the gas-phase ligand exchange MoO2I2 + SiH2Cl2 → MoO2ClI + SiH2ClI
functional: PW6B95-D3(BJ)//ωB97X-D3(BJ)
remark: not checked against measurements
ΔH of reaction at 298 K: 19.6 kJ mol⁻¹

gas-phase reaction TiMe4 + HF → TiMe3F + CH4
functional: ωB97M(2)//PBE0-D3(BJ)
remark: not checked against measurements
enthalpy change of the reaction at 298 K: -234.9 kJ mol⁻¹